Simulation summary

Task: estimate the PBEsol result for a neutral missing Se atom (V_Se) in a sheet of Sb₂SeTe₂ (35-atom cell).
Answer: thickness d from the bottommost to the topmost atom 7.186 angstrom, mean radial displacement of the defect's first coordination shell (positive outward) -0.060 angstrom and maximum host-atom displacement 0.065 angstrom

Task: estimate the PBE result for a neutral Co-on-Cl antisite in a sheet of CoCl2 (36-atom cell).
Answer: thickness d from the bottommost to the topmost atom 2.729 angstrom, mean radial displacement of the defect's first coordination shell (positive outward) -0.064 angstrom and maximum host-atom displacement 0.120 angstrom

Q: What does PBE give for a neutral Se-on-Sb antisite (next to 1 Se and 5 Te) in a sheet of Sb4SeTe5 (20-atom cell)?
A: The thickness d from the bottommost to the topmost atom is 7.394 angstrom, the mean radial displacement of the defect's first coordination shell (positive outward) is 0.113 angstrom and the maximum host-atom displacement is 0.776 angstrom.

Task: estimate the PBEsol result for Te substituting for Br in a sheet of AuBr (25% Te).
Answer: thickness d from the bottommost to the topmost atom 3.614 angstrom, ⟨dNN⟩ (dopant site, 2-fold coordination) 2.544 angstrom and relative variation of the area per atom 11.07 %